Simulation summary

MgTi2B6 in #191 | PET-MAD-S 1.6 (machine-learned potential) | V/N: 8.7 Å^3/atom
Ti2Ni5Pd in #139 | EAM (force field) | V/N: 13.1 Å^3/atom